Computed values

ordered In0.5Ga0.5S [P-3m1] was studied in PBE+D3(BJ), where its crystal density equals 4.333 g/cm³, its mean NN distance equals 2.442 angstrom, its unit-cell parameter a equals 3.724 angstrom, its cell length c equals 15.87 angstrom and its mean distance d_avg of the 3 nearest atoms from the S site equals 2.442 angstrom.
Mo3 S6 Se2 Ta1 [Pm] was studied in r²SCAN (remark: doubtful: it includes the strain energy of another functional's geometry), where its ΔEf equals -1.0 eV per atom.